Computed values

At the DD-PBE0 on HSE06 geometries level, Nb on Hf's site next to Y on Hf's site in monoclinic HfO2 (space group P21/c) (charge -1, spin 1/2, about C1 symmetry, nucleus: Hf with 7 O at 2.01 to 2.28 Å, 3.4 Å from the atom with the most spin) (remark: hardly checked against measurements for such a metal; the isotropic part lacks core polarization) shows an isotropic ¹⁷⁷Hf hyperfine coupling a of 5.82 MHz and an axial ¹⁷⁷Hf hyperfine coupling b (A∥ = a + 2b) of 0.51 MHz.